First-principles data

According to optB88-vdW//rev-vdW-DF2, the elementary step CH3CH2OH* → CH2CH2OH* + H* on PF3-covered Ru(0001) with 2.9 preadsorbed PF3 per nm² (1.02 nm² cell) (remark: the same calculation in rev-vdW-DF2 missed its lab check on clean surfaces' barriers) has an intrinsic activation energy of the surface step, from the adsorbed reactant of 0.73 eV, a reverse barrier height, Eb,rev, from products at infinite separation on the surface of 0.75 eV and an ETS(covered) − ETS(clean), both relative to the gas phase of -0.22 eV. According to r2SCAN+rVV10//rev-vdW-DF2, dissociation of adsorbed Rh(CH2CHCH2) into Rh* and CH2CHCH2* on Rh(100) (remark: the same calculation in rev-vdW-DF2 missed its lab check; an earlier saddle may be higher) has an intrinsic activation energy of the surface step, from the adsorbed reactant of 0.18 eV.